Calculated properties

orthorhombic K2AgAuC4 (Pmmm) / r2SCAN / ΔE_mix vs. P42/mmc KAgC2 and P42/mmc KAuC2 -0.606 meV/atom